Computed values

Ga2S2Te (I41md) was studied in r²SCAN+D4, where its average volume per atom equals 25.4 Å3/atom.